Simulation summary

With PET-OMAD-S (machine-learned potential), we obtain for orthorhombic AlGa$_3$Pd$_2$Pt$_2$Zr$_4$ (Imm2, No. 44) a transverse wave speed c$_T$ in a polycrystalline solid of 2.120 km/s and a Debye temperature (elastic) of 277.1 K. With DFT (PBEsol), we obtain for monoclinic CaMg$_5$Se$_6$ (C2/m, No. 12) a transverse wave speed c$_T$ in a polycrystalline solid of 3.114 km/s and a Debye temperature (elastic) of 371.9 K. Calculations on rhombohedral Cu$_3$SSe$_3$V (R3m, No. 160) with MACE-MPA-0+D3(BJ) (machine-learned potential) yield a transverse wave speed c$_T$ in a polycrystalline solid of 2.255 km/s and a Debye temperature (elastic) of 273.5 K. Calculations on Cd4ZnSe4S (P1) with Stillinger-Weber (force field) yield a transverse wave speed c$_T$ in a polycrystalline solid of 2.438 km/s and a Debye temperature (elastic) of 272.3 K. With hybrid DFT (HSE06), we obtain for orthorhombic B$_4$W (Immm, No. 71) a transverse wave speed c$_T$ in a polycrystalline solid of 5.539 km/s and a Debye temperature (elastic) of 889.7 K. Calculations on Pd8Ag5Au (C2/m) with PET-OMAD-S (machine-learned potential) yield a transverse wave speed c$_T$ in a polycrystalline solid of 1.974 km/s and a Debye temperature (elastic) of 265.9 K. With DFT (r2SCAN), we obtain for monoclinic Ge$_2$LuSc (Pm, No. 6) a transverse wave speed c$_T$ in a polycrystalline solid of 2.862 km/s and a Debye temperature (elastic) of 347.5 K. Calculations on Ta2Pt2AlIn (P-4m2) with DFT (r2SCAN) yield a transverse wave speed c$_T$ in a polycrystalline solid of 2.510 km/s and a Debye temperature (elastic) of 312.0 K. Calculations on monoclinic AlBCu$_4$Ga$_2$S$_8$ (C2, No. 5) with PET-OMAD-S (machine-learned potential) yield a transverse wave speed c$_T$ in a polycrystalline solid of 3.044 km/s and a Debye temperature (elastic) of 394.2 K. Calculations on monoclinic BaCu$_2$O$_{14}$Si$_4$Sr$_3$ (Cm, No. 8) with DFT (r2SCAN) yield a transverse wave speed c$_T$ in a polycrystalline solid of 3.252 km/s and a Debye temperature (elastic) of 446.4 K. With PET-OMat-S (machine-learned potential), we obtain for monoclinic Nb$_2$S$_3$Se$_3$Ta$_2$ (Pm, No. 6) a transverse wave speed c$_T$ in a polycrystalline solid of 2.296 km/s and a Debye temperature (elastic) of 282.4 K. With DFT (r2SCAN), we obtain for hexagonal Mg$_2$MnNi$_3$ (P6$_3$/mmc, No. 194) a transverse wave speed c$_T$ in a polycrystalline solid of 3.275 km/s and a Debye temperature (elastic) of 456.1 K. Calculations on Hg8SeS3Te4 (C2) with MACE-MPA-0 (machine-learned potential) yield a transverse wave speed c$_T$ in a polycrystalline solid of 1.339 km/s and a Debye temperature (elastic) of 140.3 K. Calculations on orthorhombic BaLa$_3$Sr$_4$Zn$_2$ (Amm2, No. 38) with SevenNet-l3i5 (machine-learned potential) yield a transverse wave speed c$_T$ in a polycrystalline solid of 1.583 km/s and a Debye temperature (elastic) of 151.8 K. With PET-MAD-S 1.6 (machine-learned potential), we obtain for tetragonal La$_3$Pt$_8$Sc$_4$Y (I4/mmm, No. 139) a transverse wave speed c$_T$ in a polycrystalline solid of 1.564 km/s and a Debye temperature (elastic) of 192.3 K. Calculations on Sr6AlInO2 (Fm-3m) with SevenNet-l3i5 (machine-learned potential) yield a transverse wave speed c$_T$ in a polycrystalline solid of 2.288 km/s and a Debye temperature (elastic) of 248.0 K.